{"compound": "sodium scandium zinc nitride (NaScZn4N4)", "space_group": "P2/m", "method": "PBE+U", "reciprocal of the direction-averaged inverse hole effective mass [mₑ]": 0.412}
{"compound": "BN", "space_group": "P-6m2", "system": "freestanding sheet, 2L", "method": "GLLB-SC", "reciprocal of the direction-averaged inverse hole effective mass [mₑ]": 2.210}
{"compound": "Al3GaPN3", "space_group": "P63mc", "method": "PBE", "reciprocal of the direction-averaged inverse hole effective mass [mₑ]": 0.566, "energy relative to the composition-weighted average of Al3GaN4 and Al3GaP4 in their P63mc forms [meV atom⁻¹]": 159.7}
{"compound": "LiO4I", "space_group": "I41/a", "system": "freestanding sheet, 5L", "method": "LDA", "remark": "doubtful", "reciprocal of the direction-averaged inverse hole effective mass [mₑ]": 3.353}
{"compound": "GeSb2SeTe3", "space_group": "R3m", "method": "rVV10", "reciprocal of the direction-averaged inverse hole effective mass [mₑ]": 0.181}
{"compound": "Ga3Te2S", "space_group": "C2/m", "method": "r2SCAN+D3(BJ)", "reciprocal of the direction-averaged inverse hole effective mass [mₑ]": 0.490}
{"compound": "Hf2ZrS4Se2", "space_group": "C2/m", "system": "sheet, 2 layers", "method": "r2SCAN+D3(BJ)", "reciprocal of the direction-averaged inverse hole effective mass [mₑ]": 0.243}
{"compound": "ordered In0.2Al0.8P0.5Sb0.1As0.4", "space_group": "Cm", "method": "PBEsol", "reciprocal of the direction-averaged inverse hole effective mass [mₑ]": 0.344, "energy relative to the composition-weighted average of In2Al8P5Sb5 and In2Al8P5As5 in their Cm forms [meV atom⁻¹]": 5.242}
{"compound": "Al12As9Sb2P", "space_group": "Pm", "method": "PBE", "remark": "doubtful", "reciprocal of the direction-averaged inverse hole effective mass [mₑ]": 0.237}
{"compound": "CdGeCl6", "space_group": "R3", "method": "PBE+D3(BJ)", "remark": "doubtful", "reciprocal of the direction-averaged inverse hole effective mass [mₑ]": 2.895}
{"compound": "CdSnSiGeO7", "space_group": "P1", "method": "r2SCAN", "remark": "doubtful", "reciprocal of the direction-averaged inverse hole effective mass [mₑ]": 2.774}
{"compound": "HfGeO4", "space_group": "P21/c", "method": "PBEsol", "reciprocal of the direction-averaged inverse hole effective mass [mₑ]": 1.804, "polycrystalline shear modulus in the Voigt-Reuss-Hill approximation [GPa]": 112.5, "VRH-averaged elastic modulus E [GPa]": 289.1, "max. Γ phonon freq. (computed cell) [cm⁻¹]": 797.6, "ν (Hill average)": 0.285, "longitudinal acoustic velocity (polycrystalline average) [km s⁻¹]": 6.820}